{"formula": "cubic intermetallic ScTiRuFe", "sg": "F-43m", "xc": "rSCAN", "remark": "doubtful", "DOS within ~0.2 eV of E_F [states/eV per atom]": 0.855, "Fermi-surface average of v_F [10⁵ m/s]": 3.474, "spin polarization near the Fermi level [%]": -62.27, "maximum site-projected spin moment [μ_B]": 1.674}
{"formula": "hexagonal Ni3In", "case": "under uniaxial strain of -0.8% in the [1-100] direction", "xc": "PBEsol", "average volume per atom [Å³ per atom]": 12}
{"formula": "CaMn2As2", "sg": "P-3m1", "case": "+3% biaxial strain in the (0001) plane", "xc": "HSE06", "remark": "not the ground state", "lowest zone-center optical phonon frequency (negative if imaginary) [1/cm]": 90.63}
{"formula": "V2NbSi2", "sg": "P4/mbm", "xc": "PBEsol", "bulk elastic modulus [GPa]": 199}
{"formula": "Rb2TlTaSe4", "sg": "I-42m", "xc": "r2SCAN", "remark": "without LO-TO splitting", "ω_max(Γ) [1/cm]": 272}
{"formula": "hexagonal lanthanum copper phosphide LaCuP", "sg": "P6_3/mmc", "xc": "WC", "remark": "doubtful: the average over energy may be far from the value at the Fermi level itself, and can even change the other way", "DOS within ~0.2 eV of E_F [states/eV per atom]": 0.772}
{"formula": "hcp Au", "sg": "P63/mmc", "case": "-1% uniaxial strain along [11-20]", "xc": "HSE06", "remark": "doubtful: the k-mesh, or the interpolation on it, may be too coarse", "lowest zone-center optical phonon frequency (negative if imaginary) [1/cm]": 44.86}
{"formula": "tetragonal intermetallic NbPdGa", "sg": "I4mm", "xc": "AM05", "calculated bandgap energy [eV]": 0.0}
{"formula": "LaFe2C2", "sg": "I4/mmm", "case": "+1.5% biaxial strain in the (001) plane", "xc": "HSE06", "DOS within ~0.2 eV of E_F [states/eV per atom]": 0.310, "strain energy per atom [meV atom⁻¹]": 7.020, "mean in-plane stress (negative in compression) [GPa]": 6.268}
{"formula": "rhombohedral intermetallic SrAgZnGa", "sg": "R3m", "xc": "MACE-MPA-0 (machine-learned potential)", "lowest zone-center optical phonon frequency (negative if imaginary) [1/cm]": 50.85}
{"formula": "cubic intermetallic MnRh2Ti", "sg": "Fm-3m", "case": "lattice fixed to that of MnRh2Ga", "xc": "PBEsol+DMFT", "highest long-lived on-site d-electron moment in the paramagnetic (PM) phase [μ_B]": 3.874, "largest instantaneous d-shell magnetic moment [μ_B]": 3.982}
{"formula": "tetragonal intermetallic LaAg2Al2", "sg": "I4/mmm", "xc": "SevenNet-l3i5 (machine-learned potential)", "remark": "without LO-TO splitting", "ω_max(Γ) [1/cm]": 304}